Calculated properties

## monoclinic ZrO2 [P21/c], Ir on Zr's site, charge -2, spin 1/2, about C1 symmetry, nucleus: Ir with 4 O at 1.93 to 2.07 Å and 1 Zr at 2.83 Å, part of the defect and with the most spin
DFT-HSE06 results
remark: transition-metal guests' couplings missed their lab check; this charge is never the stable one; much of the isotropic part may be the PAW potential's error; the PAW potential made test molecules' isotropic parts too large; the orbital term is left out, and may be large; the isotropic part lacks core polarization; in a test radical the isotropic part was over 25% off the all-electron value
principal value of A(¹⁹³Ir) with the smallest absolute value: -16.9 MHz
principal ¹⁹³Ir hyperfine coupling constant (second largest in magnitude): -19.1 MHz
principal ¹⁹³Ir hyperfine coupling constant (largest in magnitude): -84.6 MHz